{"formula": "InGaZnO4 (amorphous, quench rate = 3 K/ps)", "case": "O atom (bonded to 1 In, 1 Ga and 2 Zn; 3.27 Å from the defect) at an O vacancy (charge 0; the missing O was bonded to 2 In and 1 Ga; nearest metals In at 1.4 Å, In at 2.3 Å, Ga at 2.4 Å, In at 3.1 Å and Zn at 3.2 Å)", "xc": "LAK on r2SCAN geometries", "remark": "such values missed their lab check; a learned potential made the glass", "¹⁷O QCC (C_Q) [MHz]": 2.93}
{"formula": "bare Mo(110)", "case": "band of the C-H stretch of CH bonded to two C and two Mo (the lower in wavenumber of 2 such; one mode per cell) at the reacting site after the step C5H5* → C5H4* + H* (earlier: Cp is adsorbed alone), 1.1 nm² cell", "xc": "r2SCAN+rVV10", "remark": "the product may have lower forms", "mean bond distance of the stretching bonds [Å]": 1.115, "Cartesian interatomic force constant along the bond [eV/Å²]": 25.3}
{"formula": "gas-phase ligand exchange CoCl2 + SiH3N(CH3)2 → Co(N(CH3)2)Cl + SiH3Cl", "xc": "collision-limit rate theory on ωB97M-V//ωB97X-D3(BJ)", "remark": "not checked against measurements; no saddle was found, and the real rate may be far lower", "log10 of an upper limit on the rate constant (cm³ molecule⁻¹ s⁻¹) at 100 °C in the high-pressure limit": -15.4, "log10 of an upper limit on the rate constant (cm³ molecule⁻¹ s⁻¹) at 200 °C in the high-pressure limit": -14.0, "log10 of an upper limit on the rate constant (cm³ molecule⁻¹ s⁻¹) at 300 °C in the high-pressure limit": -13.0, "log10 of an upper limit on the rate constant (cm³ molecule⁻¹ s⁻¹) at 400 °C in the high-pressure limit": -12.4}
{"formula": "hydrogenated amorphous silicon, with 10% H (modelled as H12Si108)", "case": "reaction Si-Si + CH3OH → Si-OCH3 + H-Si of one molecule with one Si-Si bond, at one 2.47 Å bond picked for a low transition state, with the attacked Si bonded to 4 Si, and the leaving Si to 4 Si at angles of 102°, 104° and 135° to the bond", "xc": "PBE0-D3(BJ) on r2SCAN+rVV10 geometries", "remark": "barely checked against measurements; a learned potential made the glass; other bonds change too; some cells of the glass have a lower form; probably about 0.2 eV too low, to judge by coupled cluster on molecules; the highest of 3 saddles", "TS energy (relative to the isolated molecule and bare glass) [eV]": 0.45}